Computed values

| Formula | Space group | Theory | Remark | Electronic density of states near the Fermi level (within about 0.2 eV) [states/eV per atom] |
|---|---|---|---|---|
| YP6 | Pm-3m | PBE | doubtful | 0.700 |